Computed values

Task: estimate the PET-OMat-S (machine-learned potential) result for hcp Cu(0001) surface (film thickness 6.2 Å).
Answer: surface energy per unit area 1.4 J/m²
When Cu (Fm-3m) is measured, the mean surface energy is 1.67 J/m².

Task: estimate the non-SCC DFTB (tight binding) result for the (100) surface of α-cristobalite SiO2 (P41212) (12.7 Å film).
Answer: surface energy per unit area 1.1 J/m²
Experimentally, SiO2 (amorphous) has a mean surface energy of 0.259 J/m² (296 K, surface enthalpy, dried precipitated silica gel, heat of solution calorimetry).

Q: What does r2SCAN give for the (11-20) surface of Ti2Co3Al3 (R3m) (6.9 Å film) (remark: doubtful: it includes the strain energy of another functional's geometry)?
A: The surface energy per unit area is 1.4 J/m².

Task: estimate the PBEsol result for Ni₂PAs(010) surface (C2/m) (film thickness 7.0 Å).
Answer: surface energy per unit area 1.2 J/m²